{"compound": "a-SiO₂ surface model carrying 1.4 free OH per square nanometre", "system": "one impact of a neutral 25 eV O atom, incidence along the surface normal, lateral distance 0.34 Å to the O atom 0.6 Å below the top and 1.46 Å to the Si atom 1.2 Å below the top, slab temperature 0 K, at peak projectile force", "method": "r2SCAN molecular dynamics", "remark": "one trajectory, not a mean; a learned potential made the glass", "force on the projectile [eV/Å]": 65.5, "distance from the projectile to the nearest O atom [Å]": 0.99, "kinetic energy of the projectile [eV]": 10.52}
{"compound": "Mo(110) covered by a half-monolayer O adlayer in threefold hollows, (2×1) periodicity", "system": "one impact of a neutral 50 eV Ar atom, incident at 30° from the normal, on a line that passes 0.18 Å from Mo at the top and 1.82 Å from O 1.1 Å above the top, slab at 0 K, at the moment of the greatest force on the projectile", "method": "r2SCAN molecular dynamics", "remark": "one trajectory, not a mean", "force on the projectile [eV/Å]": 124.5, "distance from the projectile to the nearest Mo atom [Å]": 1.36, "depth of the projectile (below the host's highest atom, negative above it) [Å]": -1.14, "kinetic energy of the projectile [eV]": 5.48}